| formula | space group | system | functional | total spin population on the Ag atoms [electrons] | total spin population on the Si atoms [electrons] |
|---|---|---|---|---|---|
| diamond cubic elemental silicon | Fd-3m, no. 227 | substitutional Ag atom, charge -2, spin 1/2, about C1 symmetry | PBEsol on HSE06 geometries | 0.14 | 0.86 |